[r²SCAN+rVV10] bare β-Si3N4(0001), surface N atom (bonded to 2 Si, and to W of the adsorbate; 0.3 Å below the adsorbate-free surface's top heavy atom; one of 2 alike) beside the adsorbed product of the step WF5* → WF4* + F* (earlier: WF6 dissociates at its bond to F), coverage 0.67 per nm² (remark: the surface is metastable, as it has a lower form; the product may have lower forms): shortest bond length N-Si = 1.77 Å, longest bond length N-Si = 1.82 Å, bond length N-W (to the adsorbate) = 2.00 Å